r2SCAN+rVV10 run on Pb2Sc7N6 [P-6m2] finished: ΔEf = -1.85 eV/atom
r2SCAN run on intermetallic V4Mn5Co [#83] finished: ΔEf = -0.21 eV/atom